Calculated properties

Task: estimate the r2SCAN+D3(BJ)-ATM result for Zn4CuPd in C2/m.
Answer: density of states N(E) averaged over approximately EF ± 0.2 eV 0.260 states/eV per atom

Q: What does DFT (PBEsol) give for IrCuGeS4 in Imma (remark: without LO-TO splitting)?
A: The top zone-centre optical mode is 419 cm-1.

Task: estimate the r2SCANh result for ScKPo2 in P6_3/mmc.
Answer: computed VBM–CBM gap 1.49 eV

Q: What does PET-OMat-S (machine-learned potential) give for Ni2PdCo in R3m (+1.2% biaxial strain parallel to (0001))?
A: The lowest optical phonon frequency at Γ (imaginary shown as negative) is 78.25 cm-1.

Q: What does DFT (PBEsol) give for Cu2V3 in I4/mmm?
A: The lowest optical phonon frequency at Γ (imaginary shown as negative) is 151.2 cm-1.

Task: estimate the BEEF-vdW result for Ti5Pt3 in Cmmm.
Answer: atomic volume 16.1 A^3/atom

Q: What does vdW-DF3-opt1 give for InAlS2 in C2/m?
A: The density of states N(E) averaged over approximately EF ± 0.2 eV is 0.074 states/eV per atom.

Task: estimate the DFT (PBEsol) result for InCrCu2O4 in C2/m (remark: not the ground state).
Answer: atomic volume 12.1 A^3/atom